{"compound": "Fe2PtAu", "space_group": "P4/mmm", "method": "HSE", "remark": "doubtful: it includes the strain energy of another functional's geometry", "formation energy per atom [eV/atom]": -0.26}